## gaseous [VF4]2
PBE0-D3(BJ) results
remark: a ground state's spin is unsure
closest V-F separation between the central atom and its ligands: 1.703 Å
max. V-F bond length (central atom to ligand): 2.145 Å
IAO atomic charge at the V center: 1.79 e
net atomic charge of the central vanadium atom by Bader partitioning: 2.39 e
distance between the two central atoms: 3.181 Å